SrIn2O4 (space group R-3m) was studied in rev-vdW-DF2, where its Voigt–Reuss–Hill shear modulus equals 31.37 GPa, its VRH-averaged elastic modulus E equals 85.32 GPa, its C11 equals 124.9 GPa, its C12 equals 77.55 GPa and its C13 equals 83.90 GPa.
rhombohedral Na1 Sc1 Te2 (space group R3̄m, rhombohedral) was studied in HSE06+BSE, where its EB of the lowest-lying direct exciton equals 0.247 eV.
rhombohedral Al1 N7 Sc5 Y1 (space group R3m, rhombohedral) was studied in r2SCAN, where its me* equals 0.27 m0.
Ba2SO (space group Pmma) was studied in r2SCAN, where its ΔHf equals -2.5 eV per atom.
Within GLLB-SC, orthorhombic Ag3 K1 S2 Se2 Zr1 (space group Cmm2, orthorhombic) (+3% (001) biaxial strain, out-of-plane dimension fixed) is found to have a calculated minimum direct energy gap of 3.022 eV.
Within HSE06, orthorhombic Ge4 Nb2 Ti1 Zr3 (space group Amm2, orthorhombic) is found to have a cell volume per atom of 18 Å³/atom.
trigonal Al1 Ga1 N2 (space group P3m1, trigonal) (P3m1 ordered phase, 25% dissimilar pairs) was studied in PBEsol, where its cell volume per atom equals 11 Å³/atom.
hexagonal Al2 Au3 La1 (space group P6/mmm, hexagonal) was studied in HSE12s, where its bulk modulus B0 equals 106 GPa.